Computed values

## H-covered Si(110) surface, apart from the reacting sites, reaction PH2C(CH3)3(g) → PHC(CH3)3* + H* (dissociative adsorption) at two bonded surface atoms (bare Si and bare Si), slab model with a 1.25 nm² lateral cell
HSE06-D3(BJ)//r2SCAN+rVV10 results
remark: r2SCAN+rVV10 missed its lab check on barriers
activation barrier (from the adsorbed state): 0.86 eV
transition-state energy (relative to the separated reactants): -0.90 eV
reverse barrier: 1.36 eV

## α-cristobalite SiO2(101) terminated by 4.9 non-geminal single silanol groups per nm², reaction O-Hf(OEt)3* + H2O → O-Hf(OH)(OEt)2* + EtOH (co-reactant's ligand exchange; following O-H* + Hf(OEt)4 → O-Hf(OEt)3* + EtOH; the grafted Hf is bonded to one O and one OH of the surface), slab model with a 1.63 nm² lateral cell
r2SCAN+rVV10 results
remark: this method missed its lab check on barriers
activation barrier (from the adsorbed state): 0.39 eV
transition-state energy (relative to the separated reactants): -0.53 eV
reverse barrier (from the adsorbed products): 0.19 eV
overall barrier (largest rise from any state to a later one, desorption included): 1.41 eV

## strained Si0.5Ge0.5(001)-(2×1):H, lattice-matched in plane to Si (−2.0%), with the reaction site excluded from the H coverage, reaction Ge2H6(g) → GeH3* + GeH3* (dissociative adsorption; GeH3 goes to the Si atom and GeH3 to the Ge atom) at the two atoms of one dimer (bare Si and bare Ge), slab model with a 2.36 nm² lateral cell
r2SCAN+rVV10 results
remark: this method missed its lab check on barriers; a lower path may exist; one random arrangement of the alloy
activation barrier (from the adsorbed state): 0.83 eV
transition-state energy (relative to the separated reactants): 0.21 eV
overall barrier (largest rise from any state to a later one): 0.83 eV